Simulation summary

Crystal	Symmetry	System	Theory	Mean outward relaxation of the nearest neighbours around the defect [Å]	Maximum atomic displacement in the host lattice [Å]
MgCd3Zn2O6	R3	point defect V_Cd^{0}, supercell of 24 atoms	r2SCAN meta-GGA	0.060	0.176
Engel's salt (KMgH9C2O10)	-	point defect V_H^{0} (site 4 of 5), supercell of 46 atoms	HSE06 hybrid DFT	0.247	0.303
Rb2KTlBr4	P2/m	neutral Br vacancy (next to 2 K, 3 Rb and 1 Tl), 32-atom cell	r2SCAN meta-GGA	-0.046	0.485
Ta3W2	I4/mmm	point defect V_Ta^{0} (8-fold site), supercell of 25 atoms	r2SCAN meta-GGA	-0.066	0.067
MgZn4S3Te2	Cm	point defect V_Te^{0} (next to 3 Mg and 1 Zn), supercell of 30 atoms	r2SCAN meta-GGA	-0.297	0.539
Sr2PtZn3Ge4	P-4m2	point defect V_Zn^{0} (5-fold site), supercell of 30 atoms	r2SCAN meta-GGA	-0.093	0.324
VNi5	Cmmm	point defect Vac_V^{0}, supercell of 36 atoms	r2SCAN meta-GGA	-0.017	0.069
Hf5TiC2N4	P-3m1	point defect Ti_Hf^{0} (site 2 of 3), supercell of 36 atoms	r2SCAN meta-GGA	-0.008	0.033
ScNi8Au3	R3m	point defect Sc_Au^{0} (next to 3 Au, 12 Ni and 1 Sc), supercell of 36 atoms	DFT (PBEsol)	-0.001	0.075
TiNbPdZn	P4mm	point defect V_Pd^{0}, supercell of 32 atoms	r2SCAN meta-GGA	-0.040	0.123
La2NiAu3Ge4	P-4m2	point defect V_Ge^{0} (site 2 of 3), supercell of 30 atoms	r2SCAN meta-GGA	-0.017	0.102
Zr3Ti2Ir3	P63/mcm	neutral Ir vacancy, 32-atom cell	r2SCAN meta-GGA	0.037	0.167
ZrCo5	F-43m	point defect Co_Zr^{0}, supercell of 24 atoms	r2SCAN meta-GGA	-0.086	0.149
Zr2Pd9Cu	P4/mmm	point defect V_Zr^{0}, supercell of 24 atoms	r2SCAN meta-GGA	-0.028	0.165
ScNi2Au	P4/mmm	neutral Sc-on-Ni antisite, 32-atom cell	r2SCAN meta-GGA	0.070	0.166
BaMnAl3	Pm-3m	point defect V_Al^{0}, supercell of 40 atoms	DFT (PBEsol)	-0.044	0.149
Mg6NiO8	Fm-3m	point defect V_O^{0} (6-fold site), supercell of 60 atoms	r2SCAN meta-GGA	0.154	0.154
HfCuGeSi	P4/nmm	neutral Ge vacancy, 32-atom cell	r2SCAN meta-GGA	-0.021	0.103
BaPdP	P213	neutral Pd-on-P antisite, 24-atom cell	r2SCAN meta-GGA	0.308	0.309
Ta4Cr3	P6/mmm	neutral Ta vacancy (14-fold site), 28-atom cell	r2SCAN meta-GGA	-0.035	0.407
Cr4GeSe8	F-43m	neutral Cr vacancy, 26-atom cell	DFT (PBEsol)	0.061	0.218
Ga3Al4P6As	R3m	point defect V_Ga^{0} (next to 3 As and 1 P), supercell of 56 atoms	r2SCAN meta-GGA	-0.106	0.156
In2Al4PSb5	P1	neutral In-on-Al antisite (site 4 of 4), 24-atom cell	DFT (PBEsol)	0.112	0.128
ScTiAl6	P4/mmm	neutral Al vacancy (next to 8 Al, 2 Sc and 2 Ti), 32-atom cell	r2SCAN meta-GGA	-0.021	0.085